| compound | system | theory | remark | built-in potential difference at zero D field (electron SBH, top minus bottom) [V] |
|---|---|---|---|---|
| ferroelectric o-phase (Pca21) Hf0.5Zr0.5O2 (001) layer between two grounded Ta-terminated TaN (111) contacts | 8 cation planes thick, ordered alloy, rock-salt TaN strained to fit the film, abrupt single-domain model, polarization counted from cubic fluorite, with 1/2 O added for each outermost cation at its top interface | r2SCAN+rVV10 | not checked against measurements; an electrode reconstructed; such voltages were far off in lab checks, mostly with the wrong sign | -0.45 |